DFT results

DFT-HSE06 predicts that the Ga–F complex (Ga_{Al}–F_{O}) in α-alumina in #167 (charge 0, spin 1/2, about C1 symmetry, nucleus: O with 3 Al at 1.82 to 1.94 Å and 1 Ga at 2.21 Å, 2.21 Å from the atom with the most spin) (remark: this charge is never the stable one) has a ¹⁷O principal hyperfine coupling constant (smallest in magnitude) of -48.6 MHz, a ¹⁷O principal hyperfine coupling constant (middle by magnitude) of -48.7 MHz, a principal component of A(¹⁷O) with the largest absolute value of -73.1 MHz and an A_iso^core(¹⁷O) of 5.72 MHz.